At the HSE06 on r2SCAN geometries level, a Ga atom (bonded to 5 O; to 4 O without the defect; 2.77 Å from the defect) at interstitial H (charge -1; as a hydroxyl; nearest metals Ga at 2.2 Å, In at 2.5 Å, Zn at 2.6 Å, Ga at 2.7 Å and Ga at 2.8 Å) in amorphous InGaZnO₄ quenched at 3 K/ps (remark: such values missed their lab check; a learned potential made the glass; it may ionize in a larger cell; metals trap two of the electrons, and in HSE06 such forms are almost never as stable as charge +1; includes a lasting rearrangement of the glass; the sign means little, as η is near 1) shows a quadrupole coupling C_Q of ⁷¹Ga of 21.9 MHz.